{"compound": "Cs5Cd2Tl11", "space_group": "Amm2", "system": "r2SCAN structure, axes a < c < b", "method": "r2SCAN+SOC", "ballistic conductance per area (across the (001) plane) [×10¹⁵ S/m²]": 0.0186, "ballistic conductance per area (across the (100) plane) [×10¹⁵ S/m²]": 0.109, "ballistic conductance per area (across the (010) plane) [×10¹⁵ S/m²]": 0.0235, "ballistic conductance per area (across the (110) plane) [×10¹⁵ S/m²]": 0.105, "ballistic conductance per area (across the (101) plane) [×10¹⁵ S/m²]": 0.101, "ballistic conductance per area (across the (011) plane) [×10¹⁵ S/m²]": 0.0213}
{"compound": "LuB2C", "space_group": "Pbam", "system": "r2SCAN structure, axes c < a < b", "method": "HSE", "ballistic conductance per area (across the (111) plane) [×10¹⁵ S/m²]": 0.454}
{"compound": "Cu3Au-type Cu3Pt", "system": "DFT-r2SCAN optimised crystal structure", "method": "HSE", "ballistic conductance per area (across the (001) plane) [×10¹⁵ S/m²]": 0.744, "ballistic conductance per area (across the (110) plane) [×10¹⁵ S/m²]": 0.807, "ballistic conductance per area (across the (111) plane) [×10¹⁵ S/m²]": 0.836}
{"compound": "CuCa2", "space_group": "Pnma", "system": "after r2SCAN structural relaxation, unit cell with b < a < c", "method": "LAK", "remark": "without dispersion, so weakly bound layers or chains may lie too far apart", "ballistic conductance per area (across the (111) plane) [×10¹⁵ S/m²]": 0.412}
{"compound": "Mo6SbS8", "space_group": "R-3", "system": "DFT-r2SCAN optimised crystal structure", "method": "LAK", "ballistic conductance per area (across the (0001) plane) [×10¹⁵ S/m²]": 0.242, "ballistic conductance per area (across the (10-10) plane) [×10¹⁵ S/m²]": 0.127, "ballistic conductance per area (across the (11-20) plane) [×10¹⁵ S/m²]": 0.125, "ballistic conductance per area (across the (10-11) plane) [×10¹⁵ S/m²]": 0.174}
{"compound": "Ba2MgIr4Ge4", "space_group": "Cmcm", "system": "r2SCAN structure, axes b < a < c", "method": "HSE", "ballistic conductance per area (across the (111) plane) [×10¹⁵ S/m²]": 0.190}
{"compound": "Ga2Nb3", "space_group": "P4/mbm", "system": "DFT-r2SCAN optimised crystal structure", "method": "LAK", "ballistic conductance per area (across the (001) plane) [×10¹⁵ S/m²]": 0.564, "ballistic conductance per area (across the (100) plane) [×10¹⁵ S/m²]": 0.342, "ballistic conductance per area (across the (110) plane) [×10¹⁵ S/m²]": 0.325, "ballistic conductance per area (across the (101) plane) [×10¹⁵ S/m²]": 0.517, "ballistic conductance per area (across the (111) plane) [×10¹⁵ S/m²]": 0.483}
{"compound": "RhSr2", "space_group": "Fm-3m", "system": "DFT-r2SCAN optimised crystal structure", "method": "r²SCAN", "remark": "the lattice has imaginary phonons at 295 K in one or more functionals", "ballistic conductance per area (across the (001) plane) [×10¹⁵ S/m²]": 0.413, "ballistic conductance per area (across the (110) plane) [×10¹⁵ S/m²]": 0.449, "ballistic conductance per area (across the (111) plane) [×10¹⁵ S/m²]": 0.470}
{"compound": "CaRhSn2", "space_group": "Cmcm", "system": "r2SCAN structure, axes a < c < b", "method": "r²SCAN", "ballistic conductance per area (across the (111) plane) [×10¹⁵ S/m²]": 0.432}
{"compound": "InAuLi2", "space_group": "F-43m", "method": "TASK", "remark": "not checked against measurements", "ballistic conductance per area (across the (001) plane) [×10¹⁵ S/m²]": 0.763, "ballistic conductance per area (across the (110) plane) [×10¹⁵ S/m²]": 0.743, "ballistic conductance per area (across the (111) plane) [×10¹⁵ S/m²]": 0.758, "ballistic conductance per area (mean over all planes) [×10¹⁵ S/m²]": 0.754}
{"compound": "NiHfSi", "space_group": "Pnma", "system": "after r2SCAN structural relaxation, unit cell with b < a < c", "method": "r²SCAN", "ballistic conductance per area (across the (111) plane) [×10¹⁵ S/m²]": 0.0705}
{"compound": "Td-NbIrTe4", "space_group": "Pmn21", "system": "r2SCAN structure, axes a < b < c", "method": "LAK", "remark": "without dispersion, so weakly bound layers or chains may lie too far apart; its Fermi surface is small, so slight doping could change this greatly", "ballistic conductance per area (across the (001) plane) [×10¹⁵ S/m²]": 0.0230, "ballistic conductance per area (across the (100) plane) [×10¹⁵ S/m²]": 0.0593, "ballistic conductance per area (across the (010) plane) [×10¹⁵ S/m²]": 0.0144, "ballistic conductance per area (across the (110) plane) [×10¹⁵ S/m²]": 0.0569, "ballistic conductance per area (across the (101) plane) [×10¹⁵ S/m²]": 0.0582, "ballistic conductance per area (across the (011) plane) [×10¹⁵ S/m²]": 0.0196}